Simulation summary

crystal, symmetry, case, functional, density of states within about 0.2 eV of the Fermi level [states/eV per atom]
rhombohedral Zr4CN3, R-3m, under 6 GPa, GGA-PBEsol, 0.292